[hybrid DFT (HSE06)] cubic CaRhP (P2_13): density of states within about 0.4 eV of the Fermi level = 0.213 states/eV per atom
[OFR2] orthorhombic Au2CuSn3 (Cmcm): density of states within about 0.4 eV of the Fermi level = 0.373 states/eV per atom
[hybrid DFT (HSE06)] orthorhombic TiW2MoAl12 (Pmm2), O_i^0, supercell of 32 atoms: density of states within about 0.4 eV of the Fermi level = 0.212 states/eV per atom
[DFT (r2SCAN)] tetragonal La4Ni3O8 (I4/mmm), Cu_Ni (site 2 of 2), 1 in every 6 substituted: density of states within about 0.4 eV of the Fermi level = 0.107 states/eV per atom, spin polarisation near the Fermi level = 11.69 %, net spin moment of the cell = 2.999 μB, largest spin moment on one atom = 0.796 μB
[DFT (r2SCAN)] rhombohedral Sr2RuGa (R3m), Ga_Ru^0, supercell of 28 atoms: density of states within about 0.4 eV of the Fermi level = 0.668 states/eV per atom
[hybrid DFT (HSE06)] monoclinic Sc4GaTe2Se (P2/m), v_Te^0 (site 1 of 2), supercell of 32 atoms: density of states within about 0.4 eV of the Fermi level = 0.334 states/eV per atom
[DFT-PBEsol] orthorhombic HfZr2Ru3Ge2Si (Amm2): density of states within about 0.4 eV of the Fermi level = 0.473 states/eV per atom
[hybrid DFT (HSE06)] rhombohedral Sr6Ga5N (R-3c), v_Ga^0 (3-fold site), supercell of 24 atoms: density of states within about 0.4 eV of the Fermi level = 0.389 states/eV per atom
[r²SCAN+rVV10] rhombohedral Y2Rh3Cu (R-3m), v_Rh^0, supercell of 24 atoms: density of states within about 0.4 eV of the Fermi level = 0.677 states/eV per atom
[hybrid DFT (HSE06)] orthorhombic LuScMn2Ru2Si4 (C222): density of states within about 0.4 eV of the Fermi level = 0.293 states/eV per atom, spin polarisation near the Fermi level = 5.18 %, largest spin moment on one atom = 3.589 μB, energy of mixing from ScMnRuSi2 and LuMnRuSi2 in the I-4m2 structure = 1.887 meV/atom
[hybrid DFT (HSE06)] tetragonal Ta4Nb3V (P4/mmm), Nb_V^0, supercell of 32 atoms: density of states within about 0.4 eV of the Fermi level = 1.163 states/eV per atom
[DFT (r2SCAN)] monoclinic Sc2Ge3Te6 (Cm), As_Te (site 3 of 6), 1 in every 18 substituted: density of states within about 0.4 eV of the Fermi level = 0.165 states/eV per atom
[DFT-PBEsol] tetragonal Hf3Zr2N5 (I4/mmm), B_N (next to 1 Hf and 5 Zr), 1 in every 25 substituted: density of states within about 0.4 eV of the Fermi level = 0.314 states/eV per atom
[HISS] monoclinic Ta4Cr7Mo (P2/m), large pair separation: density of states within about 0.4 eV of the Fermi level = 0.520 states/eV per atom
[HSE12] hexagonal Ti6CuGa2 (P-62m): density of states within about 0.4 eV of the Fermi level = 0.611 states/eV per atom
[DFT (r2SCAN)] monoclinic Ta3WAs4 (Cc): density of states within about 0.4 eV of the Fermi level = 0.379 states/eV per atom, energy of mixing from WAs and TaAs in the Pnma structure = -9.348 meV/atom